TiNiGa (space group P-62m), (0001) surface by RPA, on RPBE's structures → CO adsorption energy (RPA) -2.67 eV